DFT results

PbZn6Ga8Se20 (I-4) by r²SCAN+rVV10 → B0 46 GPa